First-principles data

[rVV10] Nb2TiSe6 (C2/m): near-Fermi-level density of states (DOS, window half-width ≈ 0.2 eV) = 0.615 states/eV per atom
[DFT-LDA] MnGe2 (I4/mmm, #139): near-Fermi-level density of states (DOS, window half-width ≈ 0.2 eV) = 0.468 states/eV per atom, average band velocity magnitude at EF = 3.351 10⁵ m/s, spin polarisation near the Fermi level = 70.03 %, largest single-site spin moment (m_max) = 1.065 μB
[DFT (PBEsol)] FeRuSr2O6 (C2/m, #12): near-Fermi-level density of states (DOS, window half-width ≈ 0.2 eV) = 0.482 states/eV per atom, spin polarisation near the Fermi level = 27.45 %, largest single-site spin moment (m_max) = 2.792 μB
[HISS] PuGa2 (P6/mmm): near-Fermi-level density of states (DOS, window half-width ≈ 0.2 eV) = 0.394 states/eV per atom, spin polarisation near the Fermi level = -39.68 %, largest single-site spin moment (m_max) = 4.954 μB
[DFT-LDA] Mn4MoTi (F-43m, #216), ε_biax = +1.6% in the (001) plane (remark: doubtful: the average over energy may be far from the value at the Fermi level itself, and can even change the other way): near-Fermi-level density of states (DOS, window half-width ≈ 0.2 eV) = 1.623 states/eV per atom
[WC] V3Si4Ge2 (C2, #5): near-Fermi-level density of states (DOS, window half-width ≈ 0.2 eV) = 0.584 states/eV per atom
[OFR2] Sn2Os (I4/mcm, #140), uniaxially strained by -1.5% along [100]: near-Fermi-level density of states (DOS, window half-width ≈ 0.2 eV) = 0.703 states/eV per atom
[optB86b-vdW] ordered Hf0.5Zr0.5Ni2 (F-43m, #216): near-Fermi-level density of states (DOS, window half-width ≈ 0.2 eV) = 0.880 states/eV per atom
[N12-SX] MnP-type IrSi, uniaxially strained by +4.5% along [010]: near-Fermi-level density of states (DOS, window half-width ≈ 0.2 eV) = 0.394 states/eV per atom
[OFR2] ordered Sr2.5Ca0.5Mg2 (P4/mmm, #123): near-Fermi-level density of states (DOS, window half-width ≈ 0.2 eV) = 1.032 states/eV per atom
[DFT (PBEsol)] SnTi2 (P6_3/mmc, #194), ε_biax = -1.2% in the (10-10) plane: near-Fermi-level density of states (DOS, window half-width ≈ 0.2 eV) = 0.590 states/eV per atom, strain-induced change in total energy = 3.947 meV atom⁻¹, direction-averaged in-plane stress σip (positive for tension) = -3.006 GPa
[hybrid DFT (HSE06)] PdTi (P4/nmm, #129): near-Fermi-level density of states (DOS, window half-width ≈ 0.2 eV) = 0.531 states/eV per atom, average band velocity magnitude at EF = 4.530 10⁵ m/s
[BLYP] BiSn4Ca2Sb3 (Pm, #6), under an applied pressure of 2 GPa (remark: doubtful): near-Fermi-level density of states (DOS, window half-width ≈ 0.2 eV) = 0.376 states/eV per atom
[DFT (PBEsol)] B2 RhAl (Pm-3m), -1.5% biaxial strain in the (001) plane: near-Fermi-level density of states (DOS, window half-width ≈ 0.2 eV) = 0.319 states/eV per atom, average band velocity magnitude at EF = 5.247 10⁵ m/s, strain-induced change in total energy = 5.874 meV atom⁻¹, direction-averaged in-plane stress σip (positive for tension) = -4.138 GPa
[DFT (r2SCAN)] CrTa2HfC3 (R3m, #160): near-Fermi-level density of states (DOS, window half-width ≈ 0.2 eV) = 0.311 states/eV per atom, spin polarisation near the Fermi level = -65.97 %, largest single-site spin moment (m_max) = 2.091 μB
[SCAN+rVV10] Fe5Pb (Cmmm): near-Fermi-level density of states (DOS, window half-width ≈ 0.2 eV) = 0.648 states/eV per atom, spin polarisation near the Fermi level = -48.24 %, largest single-site spin moment (m_max) = 2.884 μB
[DFT (PBEsol)] ordered Hf2In0.5Al0.5 (Cmmm, #65): near-Fermi-level density of states (DOS, window half-width ≈ 0.2 eV) = 0.437 states/eV per atom
[DFT (r2SCAN)] ordered Hf0.5Ti0.5RuN (Pm, #6): near-Fermi-level density of states (DOS, window half-width ≈ 0.2 eV) = 0.347 states/eV per atom
[DFT (PBEsol)] Ru4Ti3Sb (R-3m, #166): near-Fermi-level density of states (DOS, window half-width ≈ 0.2 eV) = 0.724 states/eV per atom
[DFT (r2SCAN)] Al3Cu3Ru (R3m, #160), +2% [11-20] uniaxial strain, lateral dimensions fixed: near-Fermi-level density of states (DOS, window half-width ≈ 0.2 eV) = 0.512 states/eV per atom, strain-induced change in total energy = 2.980 meV atom⁻¹, uniaxial stress (tension positive) = 3.650 GPa
[hybrid DFT (HSE06)] Al4CuAg2 (R3m, #160), ε_biax = -1% in the (0001) plane (remark: doubtful): near-Fermi-level density of states (DOS, window half-width ≈ 0.2 eV) = 0.241 states/eV per atom
[mBEEF] cubic Laves phase Co2Ta: near-Fermi-level density of states (DOS, window half-width ≈ 0.2 eV) = 0.780 states/eV per atom, spin polarisation near the Fermi level = 39.15 %, largest single-site spin moment (m_max) = 1.340 μB
[HISS] GaFeMoC (P-3m1, #164): near-Fermi-level density of states (DOS, window half-width ≈ 0.2 eV) = 0.252 states/eV per atom, spin polarisation near the Fermi level = -2.96 %, largest single-site spin moment (m_max) = 2.731 μB
[DFT (PBEsol)] CuMgBa (P4/nmm, #129), lattice fixed to that of BaMgAu: near-Fermi-level density of states (DOS, window half-width ≈ 0.2 eV) = 0.809 states/eV per atom
[PBEsol+SOC] Al3Co4Si (P4/mmm, #123), under an applied pressure of 10 GPa: near-Fermi-level density of states (DOS, window half-width ≈ 0.2 eV) = 0.529 states/eV per atom, largest single-site spin moment (m_max) = 0.400 μB, magnitude of the largest atomic orbital magnetic moment = 0.012 μB
[DFT (r2SCAN)] Al4Ir5Hf (P4/mmm, #123), uniaxially strained by +1.5% along [001]: near-Fermi-level density of states (DOS, window half-width ≈ 0.2 eV) = 0.179 states/eV per atom, strain-induced change in total energy = 2.910 meV atom⁻¹, uniaxial stress (tension positive) = 4.355 GPa
[DFT-LDA] NbSi (Cmmm, #65): near-Fermi-level density of states (DOS, window half-width ≈ 0.2 eV) = 0.515 states/eV per atom, average band velocity magnitude at EF = 7.260 10⁵ m/s
[DFT (PBEsol)] AlRuSr2O6 (Fm-3m, #225), ε_biax = +2% in the (001) plane (remark: not the ground state): near-Fermi-level density of states (DOS, window half-width ≈ 0.2 eV) = 0.279 states/eV per atom, spin polarisation near the Fermi level = 10.10 %, largest single-site spin moment (m_max) = 1.248 μB, strain-induced change in total energy = 8.530 meV atom⁻¹, direction-averaged in-plane stress σip (positive for tension) = 6.068 GPa
[DFT (PBEsol)] FePt6Pd (Pmm2), on the lattice of FeCo6Pd: near-Fermi-level density of states (DOS, window half-width ≈ 0.2 eV) = 1.094 states/eV per atom, spin polarisation near the Fermi level = -2.05 %, largest single-site spin moment (m_max) = 2.590 μB
[TM] Pt6TaGe (P4/mmm, #123): near-Fermi-level density of states (DOS, window half-width ≈ 0.2 eV) = 0.597 states/eV per atom
[DFT-LDA] PtRh2Mo (Pmm2, #25), uniaxially strained by +2.25% along [010]: near-Fermi-level density of states (DOS, window half-width ≈ 0.2 eV) = 1.047 states/eV per atom, average band velocity magnitude at EF = 3.676 10⁵ m/s, strain-induced change in total energy = 9.141 meV atom⁻¹, uniaxial stress (tension positive) = 8.973 GPa
[MN15-L] L10 IrTi: near-Fermi-level density of states (DOS, window half-width ≈ 0.2 eV) = 0.920 states/eV per atom, average band velocity magnitude at EF = 4.430 10⁵ m/s